DFT results

Mg3Pt3Zn2 (P6_3/mcm), point defect Al_Zn, 1 in 8 by r2SCAN meta-GGA (remark: doubtful) => substitution energy -0.73 eV
Chevrel-phase Mo3S4, point defect C_S (4-fold site), 1 in 16 by HSE06 hybrid DFT (remark: doubtful: it includes the strain energy of another functional's geometry) => substitution energy 3.13 eV
Ag2Al2STe3 (C2), Sb substituting for S, 1 in 6 by LAK (remark: doubtful: it includes the strain energy of another functional's geometry) => substitution energy 2.36 eV
high-temperature tetragonal NbPO5, point defect Ta_Nb, 1 in 4 by r2SCAN meta-GGA => substitution energy -0.54 eV
KHS (Cmcm), As substituting for S, 1 in 8 by r2SCAN meta-GGA => substitution energy 2.69 eV
Hf2Ti2Al3 (Cmmm), point defect Zr_Hf, 1 in 8 by HSE06 hybrid DFT => substitution energy -0.07 eV
Ta5NbC3 (P3m1), point defect Mo_Ta (site 4 of 5), 1 in 20 by PET-MAD-S 1.6 (machine-learned potential) => substitution energy 0.88 eV
Y4AlS3 (Cmmm), point defect Ga_Al, 1 in 4 by HSE06 hybrid DFT => substitution energy -0.96 eV
AgTlSn2Cl6 (P1), Pb substituting for Sn (3-fold site), 1 in 6 by OFR2 (remark: doubtful: it includes the strain energy of another functional's geometry) => substitution energy -0.45 eV
YbPdCu4 (F-43m), Ca substituting for Yb, 1 in 4 by HSE06 hybrid DFT => substitution energy 0.04 eV
InGa2P2As (Pmm2), point defect S_As (next to 4 Ga), 1 in 4 by GGA-PBEsol (remark: doubtful) => substitution energy 0.19 eV
Mg3CdO4 (Pmn21), Ga substituting for Mg (site 1 of 2), 1 in 12 by rSCAN (remark: doubtful: it includes the strain energy of another functional's geometry) => substitution energy 2.49 eV
Ta2NbW3C6 (Cm), point defect Hf_W (site 2 of 3), 1 in 6 by r2SCAN meta-GGA (remark: doubtful) => substitution energy 0.19 eV
Ca2FeN2 (C2/m), point defect C_N (next to 2 Fe), 1 in 12 by r2SCAN meta-GGA (remark: not the ground state) => substitution energy 1.64 eV
Ca2MgRh4As3 (P-4m2), point defect Si_As (4-fold site), 1 in 12 by r2SCAN meta-GGA => substitution energy -0.03 eV
Nb2GaC MAX phase, point defect Ge_Ga, 1 in 8 by DFT-LDA (remark: doubtful: it includes the strain energy of another functional's geometry) => substitution energy -0.05 eV